Calculated properties

Compound; Symmetry; Method; Remark; Top optical phonon [cm-1]
V8CrW; C2/m; PBEsol; without LO-TO splitting; 285